First-principles data

1. sapphire (Al2O3), vacancy on the O sublattice, charge 0, atom: Al with 5 O at 1.87 to 2.05 Å, 1.8 Å from the defect: r2SCAN (remark: the vacancy's electrons may be shared out unevenly) Bader charge of Al (ground state) 1.83 e, change in the Bader charge of Al (from the perfect crystal) -0.68 e
2. a-HfO2 between two TiN(001) contacts (5.2 extra O/nm²), added Al atom (bonded to 2 O at 1.77 to 1.81 Å and 2 N at 1.86 to 1.90 Å; 0.9 Å outside the electrode's outer plane) at Al on Ti's site (0.9 Å outside the electrode's outer plane) in a stack: r2SCAN (remark: one small model of the interface; the stack has a lower, rebuilt form; includes a wider rearrangement of the stack; atoms move off their sites) Bader charge of Al (ground state) 2.54 e
3. a-Al2O3 between two TaN(001) contacts (4.8 extra O/nm²), Al atom (bonded to 5 O at 1.80 to 2.06 Å and 1 N at 1.99 Å; 2.1 Å into the amorphous Al2O3 from the electrode's outer plane) in a stack: r2SCAN (remark: one small model of the interface; the stack has a lower, rebuilt form) Bader charge of Al (ground state) 2.59 e, gain of electrons on the atom with a core hole (in the bands within about 1 eV of the Fermi level) 0.02
4. Mo2N (I41/amd), Al migration by the interstitial mechanism: r2SCAN Bader charge of Al (in the lowest state) 1.35 e, magnetic moment of Al (in the lowest state) 0.0 μB, relaxation volume (in the lowest state) 18.3 Å³, shortest Al-Mo distance (in the lowest state) 2.28 Å, shortest Al-N distance (in the lowest state) 2.64 Å
5. bare AlN (10-10) substrate, surface Al atom (bonded to 3 N, and to F of the adsorbate; 0.1 Å above the adsorbate-free surface's top heavy atom; one of 2 alike) beside reacted NF3 (split into N (on N) and 3 × F (on Al)), surface concentration Γ = 1.08 nm⁻²: r2SCAN on r2SCAN+rVV10 geometries (remark: other products may be lower) Bader charge of Al (ground state) 2.44 e, Bader charge of Al (with the core hole, counting its charge) 2.79 e
6. bare NiAl (110) substrate, Al atom (bonded to 2 C, and to 2 Ni of the surface) of intact adsorbed AlHMe2, surface concentration Γ = 1.08 nm⁻²: r2SCAN on r2SCAN+rVV10 geometries (remark: partly dissociated, with a bond stretched by over 18%) Bader charge of Al (ground state) 2.12 e, Bader charge of Al (with the core hole, counting its charge) 1.41 e, adsorbate's gain of Bader electrons with the core hole (which overstates the charge transfer) 1.36
7. Si(100)-(2×1), with one F on each dimer atom, Al atom (in C5H13AlO; bonded to 2 C and O, and to F of the surface) of reacted AlMe2(OiPr) (turned into C5H13AlFO (with F from the slab, on Si)), coverage 0.85 per nm²: r2SCAN on r2SCAN+rVV10 geometries (remark: other products may be lower) Bader charge of Al (ground state) 2.36 e, Bader charge of Al (with the core hole, counting its charge) 2.57 e, adsorbate's gain of Bader electrons with the core hole (which overstates the charge transfer) 0.18
8. Nb4N3 (I4/mmm), vacancy-mediated Al diffusion, substitutional on the Nb site, paired with V_Nb: r2SCAN Bader charge of Al (in the lowest state) 2.12 e, magnetic moment of Al (in the lowest state) 0.0 μB, relaxation volume (in the lowest state) -6.7 Å³, shortest Al-N distance (in the lowest state) 2.06 Å
9. rutile SnO2 (P42/mnm), defect pair of Sn-site Nb and Sn-site Al, charge 0, atom: Al with 6 O at 1.91 to 2.09 Å, part of the defect: r2SCAN Bader charge of Al (ground state) 2.53 e
10. clean CoSi2(111) with the surface stacking sequence Si/Co/Si, Al atom (in CH3AlCl; bonded to C and Cl, and to Co and 2 Si of the surface) of reacted AlMe2Cl (split into CH3AlCl (on Co and Si) and CH3 (on Si)), surface concentration Γ = 0.91 nm⁻²: r2SCAN on r2SCAN+rVV10 geometries (remark: other products may be lower) Bader charge of Al (ground state) 2.07 e, Bader charge of Al (with the core hole, counting its charge) 1.19 e, adsorbate's gain of Bader electrons with the core hole (which overstates the charge transfer) 1.62
11. clean Mo(110), Al atom (bonded to O and 2 C, and to 2 Mo of the surface) of intact adsorbed AlMe2(OiPr), surface concentration Γ = 0.89 nm⁻²: r2SCAN on r2SCAN+rVV10 geometries (remark: at best metastable, as a reacted form is lower) Bader charge of Al (ground state) 2.12 e, Bader charge of Al (with the core hole, counting its charge) 1.50 e, adsorbate's gain of Bader electrons with the core hole (which overstates the charge transfer) 1.34
12. non-crystalline SiO2 carrying 4.1 OH per nm² of surface, Al atom (bonded to C and 2 Cl, and to O of the surface) of intact adsorbed AlMeCl2, surface concentration Γ = 0.69 nm⁻²: r2SCAN on r2SCAN+rVV10 geometries (remark: one small patch, and a learned potential made the glass; the surface is metastable, as it has a lower form) Bader charge of Al (ground state) 2.37 e, Bader charge of Al (with the core hole, counting its charge) 2.55 e, adsorbate's gain of Bader electrons with the core hole (which overstates the charge transfer) 0.13
13. Al atom dissolved interstitially in amorphous TeO2, +3 charge state, average over supercells: r2SCAN (remark: a learned potential made the glass; a saddle is unconfirmed) Bader charge of Al (at the transition state of migration) 2.58 e, net spin moment (at the transition state of migration) 0 μB, distance from Al to its nearest atom (at the transition state of migration) 1.72 Å, strain energy of the glass (at the transition state of migration) 6.49 eV
14. an extra Al atom in amorphous Ru80P20, relaxed from the largest voids, mean over sites: r2SCAN (remark: a learned potential made the glass) Bader charge of Al (at rest) 2.15 e, Bader volume of Al (at rest) 4.5 Å³, magnetic moment of Al (at rest) 0.0 μB, distance from Al to its nearest atom (at rest) 2.41 Å
15. clean β-Si3N4(0001) surface, Al atom (bonded to 3 C, and to N of the surface) of intact adsorbed AlMe3, surface concentration Γ = 0.67 nm⁻²: r2SCAN on r2SCAN+rVV10 geometries (remark: the surface is metastable, as it has a lower form; at best metastable, as a reacted form is lower) Bader charge of Al (ground state) 2.33 e, Bader charge of Al (with the core hole, counting its charge) 2.34 e, adsorbate's gain of Bader electrons with the core hole (which overstates the charge transfer) 0.41
16. clean Al(111), surface Al atom (bonded to 9 Al, and to Hf of the adsorbate; 0.1 Å below the adsorbate-free surface's top heavy atom; one of 3 alike) beside the adsorbed product of the step Hf(NMe2)4 → Hf(NMe2)3* + NMe2*, surface concentration Γ = 0.91 nm⁻²: r2SCAN on r2SCAN+rVV10 geometries (remark: the product may have lower forms) Bader charge of Al (ground state) -0.19 e, Bader charge of Al (with the core hole, counting its charge) -1.64 e, range of the initial-state Al 2p3/2 shifts over the like atoms (highest less lowest) 0.32 eV
17. bare RuAl(110), surface Al atom (bonded to 6 Ru and 3 Al, and to O of the adsorbate; 0.1 Å above the adsorbate-free surface's top heavy atom) beside reacted MoOCl4 (split into Cl3MoO (on Al and Ru) and Cl (on Al and Ru)), coverage 1.00 per nm²: r2SCAN on r2SCAN+rVV10 geometries (remark: other products may be lower) Bader charge of Al (ground state) 2.02 e, Bader charge of Al (with the core hole, counting its charge) 0.80 e
18. one aluminum atom on an unsupported 1H-MoS2 monolayer with a pair of sulfur vacancies stacked directly above one another in the two faces, at the site where it adsorbs: r2SCAN+rVV10 Bader charge of Al 0.83 e, Hirshfeld moment of Al 0.86 μB, net spin moment 3 μB, shortest Al-Mo distance 2.72 Å
19. MoP (P-6m2), Al_i migration: r2SCAN Bader charge of Al (at the transition state) 1.88 e, magnetic moment of Al (at the transition state) 0.0 μB, relaxation volume (at the transition state) 15.3 Å³, shortest Al-P distance (at the transition state) 2.26 Å, shortest Al-Mo distance (at the transition state) 2.38 Å
20. bare Rh(111), Al atom (in AlCl2; bonded to 2 Cl, and to 3 Rh of the surface) of the adsorbed product of the step AlCl3 → AlCl2* + Cl*, coverage 1.01 per nm²: r2SCAN on r2SCAN+rVV10 geometries (remark: the product may have lower forms) Bader charge of Al (ground state) 2.14 e, Bader charge of Al (with the core hole, counting its charge) 1.50 e, adsorbate's gain of Bader electrons with the core hole (which overstates the charge transfer) 1.45
21. an extra Al atom in amorphous Ta3N5, charge +3, mean over cells: r2SCAN (remark: a learned potential made the glass) Bader charge of Al (at the start of migration) 2.51 e, net spin moment (at the start of migration) 0 μB, distance from Al to its nearest atom (at the start of migration) 1.90 Å, strain energy of the glass (at the start of migration) 3.66 eV
22. Al_Ta in a-Ir45Ta55, mean value over the sites sampled: r2SCAN (remark: a learned potential made the glass) Bader charge of Al 1.61 e, Bader volume of Al 7.0 Å³, magnetic moment of Al 0.0 μB, distance from Al to its nearest atom 2.55 Å
23. (111) surface of TiN with a full oxygen overlayer where the next nitrogen layer would lie and hydrogen on every third oxygen atom, Al atom (bonded to 3 C, and to O of the surface) of intact adsorbed AlEt3, surface concentration Γ = 1.08 nm⁻²: r2SCAN on r2SCAN+rVV10 geometries (remark: an idealized termination) Bader charge of Al (ground state) 2.31 e, Bader charge of Al (with the core hole, counting its charge) 2.40 e, adsorbate's gain of Bader electrons with the core hole (which overstates the charge transfer) 0.29
24. one Al atom on free-standing single-layer h-BN with an SW (55-77) defect, landing site when arriving from above: r2SCAN+rVV10 (remark: the atom heals the defect) Bader charge of Al 1.69 e, Hirshfeld moment of Al 0.76 μB, net spin moment 1 μB, shortest Al-N distance 1.82 Å
25. TiN(001)/m-ZrO2(010)/TiN(001) stack with 5.5 extra O atoms per nm², added Al atom (bonded to 5 O at 1.75 to 2.08 Å; 3.4 Å into the monoclinic ZrO2(010) from the electrode's outer plane) at Al on Zr's site (3.4 Å into the monoclinic ZrO2(010) from the electrode's outer plane) in a stack: r2SCAN (remark: one small model of the interface; includes a wider rearrangement of the stack; atoms move off their sites) Bader charge of Al (ground state) 2.59 e, gain of electrons on the atom with a core hole (in the bands within about 1 eV of the Fermi level) 0.00
26. metal-insulator-metal structure with W(110) electrodes and an amorphous Al2O3 dielectric, Al atom (bonded to 5 O at 1.79 to 1.99 Å; 3.9 Å into the amorphous Al2O3 from the electrode's outer plane) in a stack: r2SCAN (remark: one small model of the interface; the stack has a lower, rebuilt form) Bader charge of Al (ground state) 2.59 e, gain of electrons on the atom with a core hole (in the bands within about 1 eV of the Fermi level) 0.01
27. ScAl3 (Pm-3m), L12 structure: r2SCAN Bader charge of Al (on the site beside 8 Al and 4 Sc) -0.42 e, Bader charge of Sc (on the site beside 12 Al) 1.24 e
28. clean Ru(0001), Al atom (in CH3AlCl; bonded to C and Cl, and to 3 Ru of the surface) of reacted AlMeCl2 (split into CH3AlCl (on Ru) and Cl (on Ru)), surface concentration Γ = 0.99 nm⁻²: r2SCAN on r2SCAN+rVV10 geometries (remark: other products may be lower) Bader charge of Al (ground state) 2.00 e, Bader charge of Al (with the core hole, counting its charge) 1.19 e, adsorbate's gain of Bader electrons with the core hole (which overstates the charge transfer) 1.58
29. an extra Al atom in amorphous Si2N2O, charge +1, mean over cells' lowest sites: r2SCAN (remark: a learned potential made the glass; the guest binds to a flaw of the glass in some cells) Bader charge of Al 2.58 e, net spin moment 0 μB
30. an extra Al atom in amorphous SiO2 of ordinary density, built by bond switching, charge 0, mean over cells' lowest sites: r2SCAN (remark: the glass is a bond-switching model) Bader charge of Al 2.51 e, net spin moment 1 μB
31. Si0.5Ge0.5(100)-(2×1):H with one H per dimer atom, Al atom (in C2H6Al; bonded to 2 C, and to Ge of the surface) of reacted AlMe3 (split into C2H6Al (on Ge) and CH3 (on Si)), surface concentration Γ = 0.82 nm⁻²: r2SCAN on r2SCAN+rVV10 geometries (remark: one random arrangement of the alloy; other products may be lower) Bader charge of Al (ground state) 2.16 e, Bader charge of Al (with the core hole, counting its charge) 1.68 e, adsorbate's gain of Bader electrons with the core hole (which overstates the charge transfer) 0.94
32. Al atom dissolved interstitially in amorphous La2O3, +3 charge state, average over supercells: r2SCAN (remark: a learned potential made the glass) Bader charge of Al (at the start of migration) 2.55 e, net spin moment (at the start of migration) 0 μB, distance from Al to its nearest atom (at the start of migration) 1.77 Å, strain energy of the glass (at the start of migration) 4.55 eV